{"formula": "clean W(110) surface", "case": "surface W atom (bonded to 10 W, and to O of the adsorbate; 0.1 Å above the adsorbate-free surface's top heavy atom; one of 2 alike) beside the adsorbed product of the step MoO2Cl* → MoO2* + Cl* (earlier: MoO2Cl2 dissociates at its bond to Cl), θ = 0.88 nm⁻²", "xc": "r2SCAN on r2SCAN+rVV10 geometries", "remark": "the product may have lower forms", "Bader charge of W (ground state) [e]": 0.29, "Bader charge of W (with the core hole, counting its charge) [e]": -0.28, "range of the initial-state W 4f7/2 shifts over the like atoms (highest less lowest) [eV]": 0.23}